Computed values

| compound | system | method | CQ(¹¹B) [MHz] | Voronoi spin population of the atom [electrons] |
|---|---|---|---|---|
| zinc-blende BN | Mn_B, charge +2, spin 1, about Td symmetry, nucleus: B with 4 N at 1.55 to 1.56 Å, 5.13 Å from the atom with the most spin, mean of 12 alike | HSE | 0.18 | 0.000 |